Calculated properties

According to r²SCAN, RhY2SbO7 (Imma, no. 74) has a one-dimensional r.m.s. amplitude of vibration of yttrium atoms at 0 K of 0.036 Å, a one-dimensional r.m.s. amplitude of vibration of rhodium atoms at 0 K of 0.029 Å, a one-dimensional r.m.s. amplitude of vibration of antimony atoms at 0 K of 0.027 Å and a one-dimensional r.m.s. amplitude of vibration of oxygen atoms at 0 K of 0.053 Å.